r2SCAN+rVV10 on rescaled r2SCAN geometries gives interstitial H in Ti2AlN (P63/mmc) (under 1 bar of H2, if no compound forms) (remark: not checked against measurements) a log10 of the solubility in H atoms per host atom (100 °C) of -3.6, a log10 of the solubility in H atoms per host atom (400 °C) of -3.5 and a log10 of the solubility in H atoms per host atom (800 °C) of -3.5. RPBE gives an adsorbed Pt monomer on Ru(0001) with a complete H adlayer occupying the threefold fcc sites (with any surface reaction taken into account) (remark: the same calculation in r2SCAN+rVV10 missed its lab check; it reacts with the surface, and a lower structure may well be missing) a binding energy against the free atom (positive if bound) of 3.76 eV. DD-PBE0 predicts that amorphous indium gallium zinc oxide (In:Ga:Zn = 10:1:1 in atomic ratio) with interstitial hydrogen (EF at CBM, ½H₂ as reference state, 177-atom structure no. 2) (remark: a learned potential made the glass; not checked against measurements; includes a lasting rearrangement of the glass) has a formation energy at the most stable site (charge -1, as a hydroxyl beside two trapped electrons) of 0.50 eV. HSE06 on r2SCAN geometries predicts that an O atom (bonded to 1 In and 2 Ga; 3.92 Å from the defect) at an O vacancy holding one H (charge -1; as H on metal; the missing O was bonded to 2 In and 1 Zn; nearest metals In at 1.4 Å, In at 2.4 Å, Zn at 2.6 Å, Ga at 3.1 Å and In at 3.7 Å) in InGaZnO₄ (amorphous, low density, 4.75 g/cm³) (remark: such values missed their lab check; a learned potential made the glass; metals trap two of the electrons, and in HSE06 such forms are almost never as stable as charge +1) has a quadrupole coupling C_Q of ¹⁷O of 5.71 MHz.